Calculated properties

Q: What does DFT (PBE) give for L12 NiPt₃ (space group Pm3̄m, #221) (-3.6% isotropic strain within the (110) plane)?
A: The N(E) within ~0.4 eV of EF is 1.390 states/eV per atom and the maximum site-projected spin moment is 0.846 μB.

Q: What does revPBE give for B₄Ge (space group R3̄m, #166) (remark: doubtful)?
A: The N(E) within ~0.4 eV of EF is 0.043 states/eV per atom.

Q: What does LAK give for TaRuSi (space group Ima2) (+1% biaxial strain in the (001) plane)?
A: The N(E) within ~0.4 eV of EF is 0.629 states/eV per atom.

Task: estimate the DFT (r2SCAN) result for WHf₃O₈ (space group P2/m, #10).
Answer: N(E) within ~0.4 eV of EF 0.421 states/eV per atom

Task: estimate the DFT (PBEsol) result for HfTaCN (space group P3m1, #156) (P3m1 ordering, 25% unlike pairs).
Answer: N(E) within ~0.4 eV of EF 0.598 states/eV per atom

Q: What does DFT-LDA give for Ru₄Ir₃ (space group P3m1, #156) (uniaxial [112̄0] strain of -0.75%)?
A: The N(E) within ~0.4 eV of EF is 0.873 states/eV per atom.

Q: What does PW91 give for δ-molybdenum mononitride (space group P6₃mc, #186)?
A: The N(E) within ~0.4 eV of EF is 0.407 states/eV per atom.

Task: estimate the LDA (VWN) result for HfZr₂NbO₈ (space group P4̄m2, #115) (under 12 GPa pressure) (remark: doubtful).
Answer: N(E) within ~0.4 eV of EF 0.251 states/eV per atom